| Compound | Symmetry | System | Method | Remark | Result |
|---|---|---|---|---|---|
| 5-layer stack of WSe2 in AbA CaC AcA BaB AbA stacking | - | sites lettered from the bottom, anions in capitals | rev-vdW-DF2 | not checked against measurements | mean electrostatic potential at layer 2's atoms minus layer 1's (from the bottom) 61.1 mV; mean electrostatic potential at layer 3's atoms minus layer 2's (from the bottom) 1.7 mV; mean electrostatic potential at layer 4's atoms minus layer 3's (from the bottom) 51.6 mV; mean electrostatic potential at layer 5's atoms minus layer 4's (from the bottom) -9.2 mV |
| Al7BN8 | Cm, #8 | Sb_{Al} center, an ordered alloy, on the 4b site with 4 N neighbours at a mean 1.90 Å | DFT-HSE06 | the host's gap may be too narrow | transition level above valence band (0/-2) 4.42 eV; transition level below conduction band (0/-2) 0.64 eV |
| hydrogen-terminated Si(111) surface | - | reaction Si3H8(g) + H* → SiH3* + Si2H6(g) (exchange with a surface group; the molecule's Si atom gives one of its own H atoms to the leaving group, and takes the surface's) at a surface Si atom, 1.15 nm² cell | rev-vdW-DF2//r2SCAN+rVV10 | not checked against measurements | adsorption energy before reaction (negative if bound) -0.34 eV; reaction energy (from the separated reactants to the separated products) -0.27 eV; reaction energy (from the separated reactants to the adsorbed products, before desorption) -0.54 eV; desorption energy of the gaseous product 0.26 eV |
| solid-phase Ga2I6 | - | molecular crystal, space group P21/c, 2 formula units per primitive cell | r2SCAN+rVV10//rev-vdW-DF2 | the same calculation in rev-vdW-DF2 missed its lab check on differences between like compounds; melting and decomposition are ignored | log10 of the vapor pressure in Pa (25 °C) -2.3; log10 of the vapor pressure in Pa (100 °C) 1.0; log10 of the vapor pressure in Pa (150 °C) 2.6; log10 of the vapor pressure in Pa (200 °C) 3.9; sublimation temperature at a vapor pressure of 1 Torr 406 K |
| hydroxylated m-ZrO2(-111) surface (4.5 bridging OH/nm²) | - | reaction [C4H11O3P]* + Ru(tmm)(CO)3 → [C4H11O3P]Ru(tmm)(CO)2* + CO (Ru(tmm)(CO)3 = tricarbonyl(trimethylenemethane)ruthenium) at a full inhibitor layer of butylphosphonic acid (bound by BuPO3H2 + OH* → PC4H10O3* + H2O; 4.5 per nm²), 1.33 nm² cell | ωB97M-V//r2SCAN+rVV10 | not checked against measurements; an unconfirmed saddle; the reference layer relaxed to a lower form | transition-state energy (relative to the separated reactants) 1.12 eV; activation barrier (from the adsorbed state) 1.82 eV |
| amorphous HfO2 with 6.7 OH per nm² | - | reaction Ru(EtCp)2 → Ru(EtCp)* + EtCp* (Ru(EtCp)2 = bis(ethylcyclopentadienyl)ruthenium), 1.19 nm² cell | r2SCAN+rVV10 | one patch of a glass that a learned potential made | length of the new Ru-O bond in the product 2.20 Å; length of the new C-Hf bond in the product 2.42 Å |
| free-standing 2H-WS2 monolayer with Y at the W site | - | - | dielectric-dependent range-separated hybrid r2SCAN | a further charge may be stable | most stable charge with Fermi level in mid gap -1 e; highest stable charge 1 e; lowest stable charge -2 e |
| bare Cu(111) | - | reaction [C2H3O2]* + Ru(dmbd)(CO)3 → [C2H3O2]Ru(dmbd)(CO)2* + CO (Ru(dmbd)(CO)3 = tricarbonyl(2,3-dimethylbutadiene)ruthenium) at a full inhibitor layer of acetic acid (bound by AcOH → C2H3O2* + ½ H2; 6.7 per nm²), less one molecule per cell,, 1.48 nm² cell, gas at 10 Pa | transition-state theory on optB88-vdW//r2SCAN+rVV10 | not checked against measurements; an unconfirmed saddle; with estimated vibrations | Arrhenius activation energy of the reaction from the adsorbed state (250 °C) 2.03 eV; log10 of the rate constant of the reaction from the adsorbed state in s⁻¹ (250 °C) -8.5; log10 of the reverse rate constant in s⁻¹ (250 °C) 7.2; log10 of the reaction probability per collision (250 °C) -20.5 |